Calculated properties

Formula	Space group	System	Functional	ΔE_sub [eV]
pseudobrookite-type aluminium titanate	-	Ti-site Sb (Sb(Ti)), site fraction 1/6	PET-OMat-S+D3(BJ) (machine-learned potential)	5.96
Mg2BeRh5B2	P4/mbm, tetragonal	B-site C (C(B)), site fraction 1/8	PET-OMat-S (machine-learned potential)	1.66